Simulation summary

luzonite Ga3AlAs4 (space group P-43m), Na on Al's site, an ordered alloy; DD-RSH-CAM; E$_{ZPL}$ (electron capture, initial charge -1): 1.09 eV; Franck–Condon shift for electron capture at charge -1: 0.24 eV; avg. phonon energy (e⁻ capture at q = -1): 19 meV; HR factor S, lower limit (e⁻ capture, charge state -1): 12.7; classical nonradiative multiphonon (NMP) barrier for electron capture in charge state -1: 0.78 eV; emission peak energy for radiative electron capture in charge state -1: 0.86 eV
wurtzite AlN (space group P63mc), Ca on Al's site next to Mg on Al's site, charge -1, spin 1/2, about Cs symmetry, nucleus: Al with 4 N at 1.87 to 1.90 Å, 4.5 Å from the atom with the most spin, mean of 2 alike; HSE06 hybrid DFT; ²⁷Al nuclear quadrupole coupling constant (NQCC): 2.36 MHz; η$_{Q}$: 0.88; spin-up minus spin-down electron count in the atom's Voronoi cell: 0.004 electrons; integrated p spin density inside the atomic PAW sphere: 0.003 electrons; N$_{d}$↑ − N$_{d}$↓ in the atom's PAW sphere: 0.001 electrons